{"formula": "TaRh4Al5", "sg": "P4/mmm, no. 123", "case": "(110)-oriented surface, 4.2 Å film", "xc": "optB88-vdW", "remark": "doubtful: it includes the strain energy of another functional's geometry", "γ_surf [J m⁻²]": 1.95}
{"formula": "BiFeAl2O6", "sg": "R3", "case": "neutral Al vacancy (site 2 of 2), 40-atom cell", "xc": "HSE06 hybrid DFT", "remark": "not the ground state", "computed largest gap near E_F [eV]": 1.393, "computed highest occupied to lowest unoccupied eigenvalue gap [eV]": 0.122, "net μ_spin per cell [μ_B]": 17, "largest single-site spin moment (m_max) [μ_B]": 4.137}
{"formula": "Hf3Ti2S5Se5", "sg": "Cm, no. 8", "case": "freestanding sheet, 1 layer", "xc": "rVV10", "computed electronic band gap [eV]": 0.15}
{"formula": "Ba3LaO4", "sg": "C2/m", "xc": "HSE06 hybrid DFT", "remark": "doubtful: it includes the strain energy of another functional's geometry", "E_f [eV/atom]": -2.65}
{"formula": "VPd2NiGe2", "sg": "P-4m2, no. 115", "case": "neutral vanadium monovacancy, 24-atom cell", "xc": "HISS", "average DOS within approximately ±0.4 eV of the Fermi level [states/eV per atom]": 0.258, "spin polarisation in the vicinity of the Fermi level [%]": -28.37, "net μ_spin per cell [μ_B]": 11.29, "largest single-site spin moment (m_max) [μ_B]": 2.500}
{"formula": "Y3Pt2Ni", "case": "(110)-oriented film, about 12 Å thick ({110} on the underlying cubic axes)", "xc": "DFT (PBEsol)", "lattice constant a [angstrom]": 4.830, "b-axis length [angstrom]": 10.25, "mean nearest-neighbour distance [angstrom]": 2.826, "thickness d from the bottommost to the topmost atom [angstrom]": 9.857}
{"formula": "bismuth thiobromide (BiSBr)", "sg": "P21/m, no. 11", "measured": "BiSBr (Pnma): optical gap = 1.96 eV (optical absorption)", "xc": "HSE06+D3", "computed electronic band gap [eV]": 2.17}
{"formula": "Cd2ZnSSe2", "sg": "Pm", "case": "neutral Cd vacancy (site 2 of 4), 48-atom cell, from the pure elements", "xc": "PET-OMat-S (machine-learned potential)", "formation enthalpy [eV]": 2.40}
{"formula": "La2NiS", "sg": "Cmcm, no. 63", "case": "(001)-oriented surface, 8.2 Å film", "xc": "DFT (PBEsol)", "WF [eV]": 2.73}
{"formula": "indium orthoniobate (InNbO4)", "sg": "C2/m, no. 12", "xc": "r2SCAN+rVV10", "remark": "doubtful: it includes the strain energy of another functional's geometry", "E_f [eV/atom]": -2.50}
{"formula": "Ag3Te2", "sg": "P-421m", "case": "(001) surface, 15.4 Å film", "xc": "HSE06 hybrid DFT", "remark": "doubtful: it includes the strain energy of another functional's geometry", "γ_surf [J m⁻²]": 0.21}
{"formula": "Y2ZnIn", "sg": "Fm-3m, no. 225", "case": "(110)-oriented surface, 7.7 Å film", "xc": "r2SCAN meta-GGA", "γ_surf [J m⁻²]": 1.06}